r²SCAN+rVV10 gives C(Mg) in ordered Mg₀.₅Zn₀.₅Se (P4̄m2) (ordered phase of the alloy) a Bader charge of the C atom (defect charge +2) of -0.40 e, a Bader charge of the C atom (defect charge +1) of -0.43 e, a Bader charge of the C atom (defect charge 0) of -1.01 e and a Bader charge of the C atom (defect charge -1) of -0.97 e.